compound & space group & system & method & remark & result \\
\hline
Al2Pt3La & Cmcm, #63 & - & r2SCAN & - & density of states within about 0.4 eV of the Fermi level 0.434 states/eV per atom \\
Ru5Nb2Ti3 & P2/m, #10 & - & HISS & - & calculated band gap 0.00 eV \\
1T-platinum diselenide & - & point defect Sn_{Se}, 1 of 18 replaced & r2SCAN+D3(BJ) & - & lattice constant a 3.752 Å; lattice constant c 5.101 Å; mean distance from the doped site to its 3 nearest neighbours 2.680 Å; change in volume per atom -1.426 % \\
Ga2Co3Ge2 & Immm, #71 & (100) facet, film thickness 3.9 Å & r2SCAN & - & surface energy 1.33 J/m2 \\
V2UO6 & P-31m, #162 & point defect Vac_{O}^{×}, 27-atom supercell & PBEsol & doubtful & density of states within about 0.4 eV of the Fermi level 0.783 states/eV per atom; spin polarisation near the Fermi level 83.78 % \\
CaIr2O6 & P-31m & (10-11) surface, 9.9 Å film & r2SCAN & doubtful & mean distance to the nearest neighbour 1.957 Å; distance between the film's outermost nuclei 8.824 Å; shortest distance between two atoms 1.785 Å \\
PdIrSr4 & C2/c, #15 & - & r2SCAN+SOC & - & density of states within about 0.4 eV of the Fermi level 0.493 states/eV per atom \\
Bi2Mn2Ba & I4/mmm, #139 & (100) facet, film thickness 6.8 Å & HSE06 & not the ground state & calculated band gap 0.00 eV \\
Zn3Cu2Pd & P4/mmm, #123 & - & MS-PBEl & - & calculated band gap 0.00 eV \\
Bi2HgHf6 & P-62m, #189 & - & r2SCAN & - & lattice constant a 7.763 Å; lattice constant c 3.899 Å; density 13.79 g/cm³; mean distance to the nearest neighbour 2.906 Å; mean distance from Bi to its 9 nearest neighbours 3.032 Å \\
In3Sc2Y3N8 & Cm, #8 & point defect Mg_{Sc} (site 2 of 2), 1 of 4 replaced & PBEsol & - & substitution energy 3.60 eV \\
Al8Cu5CoNi2 & Amm2, #38 & - & r2SCAN & - & energy of formation -0.40 eV/atom \\